{"formula": "HfSTe", "sg": "P3m1", "xc": "PBE+D3(BJ)", "ΔHf [eV/atom]": -1.24}
{"formula": "In2CO", "sg": "R3m", "case": "neutral O interstitial, 28-atom cell, from the pure elements", "xc": "vdW-DF-cx", "remark": "doubtful: it includes the strain energy of another functional's geometry", "formation energy [eV]": -1.43}
{"formula": "HfWO4(010)", "sg": "Cmmm", "case": "14.0 Å film", "xc": "DFT-PBE", "surface formation energy [J/m2]": 0.80}
{"formula": "m-hafnium(IV) oxide(010)", "case": "5.2 Å film", "xc": "HSE06@PBE", "ionization energy [eV]": 5.13}
{"formula": "InGaAl2Sb4", "sg": "P222", "xc": "MACE-MPA-0 (machine-learned potential)", "remark": "doubtful: the cell is unstable against strain in DFT", "G_VRH [GPa]": 11.94, "polycrystalline Young's modulus (Hill) [GPa]": 33.08, "νH": 0.385}
{"formula": "ordered Si0.5Ge2.5N4", "sg": "Pm", "case": "neutral V_{N} center (site 2 of 8), 28-atom cell", "xc": "HSEsol", "theoretical maximum bandgap in the neighbourhood of the Fermi energy [eV]": 1.307, "theoretical occupied-unoccupied gap [eV]": 0.990, "total spin moment per cell [μ_B]": 1, "maximum local spin moment [μ_B]": 0.218}
{"formula": "PtPdGeSi", "sg": "Pmc21", "xc": "DFT-PBE", "cell volume per atom [Å^3/atom]": 16.0}
{"formula": "Na3N (trisodium nitride)", "sg": "P6/mmm", "case": "O_{N} center, 1 in 8", "xc": "SevenNet-l3i5 (machine-learned potential)", "substitution energy E_sub [eV]": -4.03}